{"compound": "CrNi5 (110) surface", "space_group": "P4/mmm, tetragonal", "system": "6.9 Å film", "method": "PBEsol", "remark": "doubtful", "mean NN distance [angstrom]": 2.388, "separation of the film's two opposite outermost atomic planes [angstrom]": 5.106, "smallest interatomic separation [angstrom]": 2.335}
{"compound": "Mg2GeSi2O8 (001) surface", "space_group": "C2/m, monoclinic", "system": "22.9 Å film", "method": "HSE06", "computed band gap [eV]": 4.27}